Crystal & Symmetry & Case & Method & Remark & Result \\
\hline
a-WSi2 & - & spin-unpolarized & r²SCAN & not checked against measurements; a learned potential made the glass; rough, from one cell & bulk modulus 180 GPa \\
TaC & Fm-3m, No. 225 & - & r²SCAN & - & bulk modulus B (uniform strain, no internal relaxation) 339 GPa \\
amorphous Ti37Al27C36 & - & without spin & r²SCAN & not checked against measurements; a learned potential made the glass; rough, from one cell & bulk modulus 140 GPa \\
IrSi & Pnma, No. 62 & - & r²SCAN & - & bulk modulus B (uniform strain, no internal relaxation) 263 GPa \\